DFT results

Task: estimate the r2SCAN+U result for Ag3 Ca1 Fe4 O12 (space group Im-3).
Answer: NN Fe–O separation 1.99 angstrom, NN Ag–O separation 2.02 angstrom and NN Ca–O separation 2.63 angstrom

Task: estimate the r2SCAN+rVV10 result for H1 I1 O1 Rb2 (space group P21/m).
Answer: NN O–H separation 0.97 angstrom, NN Rb–O separation 2.68 angstrom and NN H–I separation 3.31 angstrom

Task: estimate the r2SCAN+rVV10 result for Ge1 S4 Sn2 (space group P21/m).
Answer: NN Ge–S separation 2.21 angstrom and NN Sn–S separation 2.57 angstrom

Q: What does DFT (r2SCAN) give for La3 Pd2 Pt1 Sn3 (space group P-62m)?
A: The NN Pt–Sn separation is 2.83 angstrom, the NN Pd–Sn separation is 2.96 angstrom and the NN La–Pd separation is 3.13 angstrom.

Q: What does DFT (r2SCAN) give for Ni6 Pt1 Ru1 (space group P4/mmm)?
A: The Ni–Ni nearest-neighbor distance is 2.53 angstrom, the NN Ni–Ru separation is 2.53 angstrom and the NN Ni–Pt separation is 2.56 angstrom.

Q: What does DFT (r2SCAN) give for Ir3 Ni1 Rh2 (space group C2/c)?
A: The NN Ni–Rh separation is 2.64 angstrom and the Ir–Ir nearest-neighbor distance is 2.65 angstrom.

Q: What does DFT (r2SCAN) give for Ag1 Pd2 Sc2 (space group P4/mbm)?
A: The NN Sc–Pd separation is 2.68 angstrom and the NN Pd–Ag separation is 2.90 angstrom.

Task: estimate the DFT (r2SCAN) result for Mn3VS8 (space group P63mc).
Answer: NN V–S separation 2.31 angstrom and NN Mn–S separation 2.33 angstrom